DFT results

| Crystal | Space group | System | Method | Remark | Extinction coefficient k at 589 nm |
|---|---|---|---|---|---|
| Ag4C4N4Te3S | Pm, no. 6 | +3% biaxial strain parallel to (001) | DFT (r2SCAN) | doubtful | 0.031 |